clean Ru(0001) surface, surface Ru atom (bonded to 9 Ru, and to N of the adsorbate; 0.1 Å above the adsorbate-free surface's top heavy atom) beside intact adsorbed BuNH2, at a coverage of 0.99/nm² | r²SCAN on r²SCAN+rVV10 geometries | net Bader charge of the ruthenium atom in the ground state 0.11 e | final-state partial charge on Ru from Bader analysis, including the charge of the core hole -0.18 e